First-principles data

| compound | symmetry | system | method | result |
|---|---|---|---|---|
| potassium strontium vanadium oxide KSrVO$_4$ | Pnma, #62 | - | DFT-r2SCAN | E$_f$ -2.88 eV/atom |
| BaCdSe2 | I4/mcm | - | r2SCANh | magnetization M 0.00 μB per atom |
| iron thallium arsenide FeTlAs | P4/mmm, #123 | - | DFT-r2SCAN | crystallographic density D$_x$ 8.32 g/cm^3; atomisation energy per atom 3.24 eV/atom; D(E$_F$) 0.359 per eV per atom |
| rubidium radium arsenide Rb$_4$RaAs$_2$ | Pnma, #62 | - | r2SCAN+rVV10 | mean atomic volume 43.4 A^3/atom |
| cesium chromium oxide Cs$_2$CrO$_3$ | Cmcm, #63 | - | r2SCAN+U | E$_f$ -1.95 eV/atom |
| zinc tungsten oxide ZnW$_2$O$_6$ | P4$_2$/mnm, #136 | - | DFT-HSE06 | calculated bandgap energy 1.89 eV |
| sodium aluminum arsenide Na$_3$AlAs$_2$ | Ibam, #72 | - | a fit to the RPA's screening (on r2SCAN's bands) | reciprocal screening length 1.06 Å⁻¹ |
| lithium magnesium lead antimonide Li$_3$Mg$_5$PbSb$_3$ | R3m, #160 | - | r2SCAN+rVV10 | magnetization M 0.00 μB per atom |
| calcium gallium arsenide CaGa$_2$As$_2$ | R$\bar{3}$m, #166 | - | DFT-r2SCAN | E$_f$ -0.78 eV/atom |
| Br$_2$Fr$_2$ORb$_2$ | P$\bar{6}$2m, #189 | - | r2SCAN+rVV10 | crystallographic density D$_x$ 4.92 g/cm^3; signed distance to the hull of all other phases (positive above) 62 meV atom⁻¹ |
| ThRhSi | I41md | element: H | DFT-r2SCAN | average H binding energy at interstitial sites 0.39 eV/atom; volume expansion upon H insertion 1.7 %; hydrogen atoms accommodated per host formula unit 0.5; energy of the H-filled structure relative to competing phases 50 meV atom⁻¹; average volume change per H atom added 2.1 Å^3 |
| ytterbium iron germanide YbFe$_4$Ge$_2$ | P4$_2$/mnm, #136 | - | DFT-r2SCAN | maximum magnetic moment on an individual atom 2.71 μ_B; saturation magnetisation μ_0M_s 1.12 T; unsigned degree of spin polarisation at E$_F$ 40 %; lowest energy among non-FM spin configurations, referenced to FM 25 meV per magnetic atom |
| orthorhombic F$_2$Sr | - | - | DFT-HSE06 | calculated bandgap energy 9.54 eV |
| ruthenium gallium germanide Ru$_3$Ga$_2$Ge$_3$ | P$\bar{1}$, #2 | - | DFT-HSE06 | calculated bandgap energy 0.33 eV |
| CrLaNaO$_6$Os | P2$_1$, #4 | - | r2SCAN+U | calculated smallest direct band-gap energy E$_g$,dir 1.67 eV |
| BLiO$_2$ | I$\bar{4}$2d, #122 | - | an optimally tuned hybrid (PBE-based) | calculated direct–fundamental bandgap difference (optimally tuned hybrid functional) 0.07 eV; tuned amount of Fock exchange in the short range 36.0 %; spread of the Wannier function used for tuning 1.93 Å² |